DFT results

We ran HSE06 on the neutral Si_S defect (site 2 of 6) in monoclinic In2Ag2SiS6 [Cc] (44-atom simulation cell) and found that its largest shift of a host atom is 0.510 Å.

We ran HSE06 on Ga substituting for Ru in Ru2Al3 [I4/mmm] (1 in 18) and found that its density of states within about 0.4 eV of the Fermi level is 0.177 states/eV per atom.

We ran r2SCAN on a (100) slab of orthorhombic germanium oxide [Pnma] (9.7 Å thick layer) and found that its ionization energy is 7.3 eV.

We ran r2SCAN on the neutral V_Ca defect in tetragonal Ca4Sb2S [I-42d] (28-atom simulation cell) (remark: doubtful) and found that its net spin moment of the cell is 0.454 μB and its largest spin moment on one atom is 0.198 μB.

When Se substituting for As (next to 3 As and 1 Fe) in FeAs4 [C2/m] (1 in 24) is calculated with SCAN+rVV10 (remark: doubtful: it includes the strain energy of another functional's geometry), the substitution energy is 0.8 eV.

We ran MACE-MPA-0 (machine-learned potential) on ZnCuMo2O8 [P-1] and found that its shear modulus (Hill average) is 27.34 GPa, its Young's modulus (Hill average) is 70.72 GPa, its highest zone-centre vibration of the computed cell is 809.7 cm⁻¹, its Poisson's ratio (Hill average) is 0.293, its longitudinal speed of sound in a polycrystal is 4.324 km/s and its transverse speed of sound in a polycrystal is 2.339 km/s.

We ran PET-MAD-S 1.6 (machine-learned potential) on a (10-10) slab of hexagonal Sc2As [P-62m] (6.3 Å thick layer) and found that its surface energy is 1.2 J/m2.

We ran r²SCAN+D3(BJ) on the Zn_In defect (site 1 of 2) in hexagonal AlIn2As3 [P63mc] (sublattice concentration 1/16) and found that its substitution energy is 0.6 eV.

When a (110) slab of B2 IrSc [Pm-3m] (13.5 Å thick layer) is calculated with SCAN+rVV10, the theoretical band gap is 0.0 eV.

When a (010) slab of monoclinic elemental silicon [P21/m] (H-terminated 7.7 Å slab) is calculated with r2SCAN, the theoretical smallest direct gap is 2.329 eV. As measured, bulk Si (phase not stated) has a smallest direct gap of 3.4 eV (4 K).

When the (0001) surface of Mg4IrCu2 [R-3m] (14.1 Å film) is calculated with HSE06 (remark: doubtful: it includes the strain energy of another functional's geometry), the surface energy is 0.9 J/m2.

We ran PBEsol on a neutral Zr vacancy (site 3 of 3) in Zr5TiZn6 [Cmmm] (36-atom cell) and found that its density of states within about 0.4 eV of the Fermi level is 0.762 states/eV per atom.

We ran PBEsol on VTaO4 [P21/c] and found that its bulk modulus is 233 GPa.

When the Nb_Cu defect (site 1 of 2) in kesterite copper zinc tin selenide (sublattice concentration 1/10) is calculated with r2SCAN, the lattice constant a is 5.736 Å, the lattice constant c is 11.53 Å, the mean distance from the doped site to its 4 nearest neighbours is 2.493 Å and the change in volume per atom is 2.661 %.

When a 2D slab of trigonal Ge2Sb2Se5 [P-3m1] (layer count 2) is calculated with LDA, the ionization energy is 5.2 eV.

We ran GAM on a neutral Ba vacancy in BaMnCO3F2 [P63/m] (48-atom cell) (remark: doubtful: the cell's symmetry or starting geometry may have kept it from a lower structure) and found that its largest spin moment on one atom is 4.339 μB.

When rhombohedral Ga6Y2La [R-3m] is calculated with PBEsol, the density of states within about 0.4 eV of the Fermi level is 0.479 states/eV per atom, the shear modulus (Hill average) is 57.84 GPa, the Young's modulus (Hill average) is 139.5 GPa, the highest zone-centre vibration of the computed cell is 275.5 cm⁻¹, the energy of mixing from LaGa2 and YGa2 in the P6/mmm structure is 9.530 meV/atom and the Poisson's ratio (Hill average) is 0.206.

We ran r2SCAN on a (010) slab of orthorhombic CoHfSi [Pnma] (7.6 Å thick layer) and found that its mean distance to the nearest neighbour is 2.384 Å, its distance between the film's outermost nuclei is 6.061 Å and its shortest distance between two atoms is 2.216 Å.

We ran r2SCAN on monoclinic NbTiCN [C2/m] and found that its volume is 10 Å³/atom.

We ran SCAN+rVV10 on a neutral Ba-on-Mg antisite (14-fold site) in Ba3SrMg4 [P4/mmm] (32-atom cell) and found that its density of states within about 0.4 eV of the Fermi level is 0.959 states/eV per atom.

We ran HISS on Hf2Zr3N5 [I4/mmm] and found that its density of states within about 0.2 eV of the Fermi level is 0.268 states/eV per atom.

When a (0001) slab of trigonal Ir2RuSi2 [P-3m1] (10.2 Å thick layer) is calculated with HSE06, the work function is 5.0 eV.

When the Sb_Ge defect in tetragonal SnNi5Ge [P4/mmm] (sublattice concentration 1/4) is calculated with r²SCAN+SOC (remark: doubtful: the average over energy may be far from the value at the Fermi level itself, and can even change the other way), the density of states within about 0.4 eV of the Fermi level is 0.411 states/eV per atom.

We ran PBEsol on monoclinic AuCu2Ba4 [C2/m] and found that its bulk modulus is 20 GPa.